Calculated properties

Calculations on V3Ba2Cs2F12 (#164) with r2SCAN+U yield a maximum local moment m_max of 2.23 Bohr magnetons, a magnetic polarization J of 0.00 T and an energy change from FM to the most stable non-FM ordering of -75.4 meV per magnetic atom.

In the lab, CuBaSeF (P4/nmm) shows a band gap of 3.0 eV (298 K, bulk sample, undoped). Calculations on CuBaSeF (#129) with r2SCAN+rVV10 yield a calculated E_g (direct) of 1.69 eV.

Calculations on YMn2H6 (F-43m) with r²SCAN yield a magnetic moment per atom of 0.00 μ_B/atom.

Calculations on Ir2ErSi2 (#139) with r²SCAN yield a volume per atom of 16.2 A^3/atom.

Calculations on trirutile Ta2NiO6 with r²SCAN yield a formation energy per atom of -2.69 eV per atom.

With r²SCAN, we obtain for CrVB2 (#38) a shear elastic modulus of 236.9 GPa and a Young's modulus E of 564 GPa.

Calculations on Ba5Mn6C2P6 (Cm) with r²SCAN yield a calculated electronic band gap of 0.00 eV.

Calculations on LuRbCs2Cl6 (#225) with r²SCAN yield a volume per atom of 36.3 A^3/atom.

Calculations on Ti3Ba5O11 (#38) with r²SCAN yield a theoretical density of 5.96 g/cm³, an energy above the convex hull of competing phases of 8 meV atom⁻¹ and a cohesion energy of 6.23 eV per atom.

Calculations on CoBi2O5 (#36) with r2SCAN+U yield a formation energy per atom of -1.18 eV per atom.

With r²SCAN, we obtain for La2IrSi (Pmn21) a formation energy per atom of -0.81 eV per atom.

Calculations on AlEuSiN3 (#4) with r²SCAN yield a theoretical density of 5.69 g/cm³, an energy above the convex hull of competing phases of -1 meV atom⁻¹ and a cohesion energy of 5.60 eV per atom.